KNaCu2S2 (Pnnm) / PET-OMat-S (machine-learned potential) / heat of formation: -0.67 eV atom⁻¹
Ti2Rh2Co2ZnAl (P-4m2) / r²SCAN / heat of formation: -0.67 eV atom⁻¹
TiCrSiC3 (P3m1) / HSE06 / heat of formation: 0.12 eV atom⁻¹
TaNb3N4 (P21/m) / r²SCAN / heat of formation: -1.17 eV atom⁻¹
ordered ZrGe0.5Si0.5O4 (I-4) / PBEsol / heat of formation: -2.95 eV atom⁻¹
Zr3WSe8 (R-3m) / rVV10 / heat of formation: -0.98 eV atom⁻¹
NbNi5 (F-43m) / SCAN (remark: doubtful: it includes the strain energy of another functional's geometry) / heat of formation: -0.18 eV atom⁻¹
GaTa2Se2 (R-3m) / optB88-vdW (remark: doubtful: it includes the strain energy of another functional's geometry) / heat of formation: -0.36 eV atom⁻¹